Formula; Space group; System; Functional; net spin moment [Bohr magnetons per atom]
Ag2 Mn3; I4/mmm, No. 139; -; HISS; 2.76
Mg1 Mn1 Ru2; R-3m, No. 166; under biaxial strain of +3% in the (0001) plane, other dimensions fixed; DFT-PBEsol; 0.00